DFT results

BaAl2Se2Te2 (Cccm) (-1% uniaxial strain along [100]) was studied in r2SCAN+D4+SOC, where its average volume per atom equals 32.3 A^3/atom.

Within r²SCAN, Cu2Ba2STeSe (Cm, monoclinic) ((001) plane strained biaxially by -1%) is found to have an average volume per atom of 25.9 A^3/atom.

tetragonal TiCuAl$_{2}$ (P4/mmm, #123) was studied in PET-OMAD-S (machine-learned potential), where its C44 equals 81.53 GPa, its Hill-averaged Poisson ratio equals 0.261, its isotropic aggregate V$_{P}$ equals 6.482 km s⁻¹, its polycrystalline shear wave velocity equals 3.685 km s⁻¹ and its Debye temperature Θ$_{D}$ from the average sound velocity equals 502.0 K.

rhombohedral molybdenum(IV) sulfide (+2% strain applied along the [1$\bar{1}$00] axis) was studied in HSE06+D3, where its wavenumber of the lowest-lying optical phonon at the Brillouin zone centre (negative if imaginary) equals 297.0 cm^-1.